First-principles data

## ZrHfN (space group Pmn2_1, No. 31), niobium substitutional on zirconium (Nb_Zr), 1 in 8
r²SCAN results
cell length a: 3.250 Å
cell length b: 5.481 Å
cell length c: 5.236 Å
average of the 3 shortest interatomic distances from the doping site: 2.226 Å
ΔV_atom/V_atom: -1.177 %

## Zn5MgO6 (space group R3, No. 146), chlorine substitutional on oxygen (Cl_O) (site 4 of 4), 8.33% Cl
PBEsol results
calculated largest gap near EF: 1.013 eV
calculated energy of the lowest unoccupied state relative to the highest occupied state: 0.000 eV

## ceria (cerium(IV) oxide) (space group Fm-3m, No. 225), (111) surface plane, 12.5 Å film
PBE results
electron affinity χ: 4.49 eV
lab value: CeO2 (Fm-3m): electron affinity 4 eV (from conduction band minimum versus vacuum)

## ilmenite-type magnesium metasilicate, gold substitutional on magnesium (Au_Mg), 1 in 14
LDA results
calculated largest gap near EF: 3.501 eV
calculated energy of the lowest unoccupied state relative to the highest occupied state: 0.000 eV
lab value: undoped MgSiO3 (enstatite, Pbca): band gap 8.8 eV (300 K, normal-incidence specular reflectance)

## BaNa4K (space group P-6m2, No. 187), hafnium substitutional on sodium (Hf_Na) (site 1 of 3), 4.17% Hf
PBEsol results
cell length a: 7.121 Å
cell length c: 11.82 Å
average of the 6 shortest interatomic distances from the doping site: 3.542 Å
ΔV_atom/V_atom: -2.824 %

## MoSTe, nanosheet
rSCAN results
remark: doubtful
electron affinity χ: 3.55 eV

## VGeO4 (space group Cmmm, No. 65)
PBEsol results
net magnetic moment μ: 0.16 μB/atom

## copper indium phosphorus selenide (space group P-31c, No. 163), nanosheet, 1 layer
PBE+D3(BJ) results
ΔEf: -0.11 eV atom⁻¹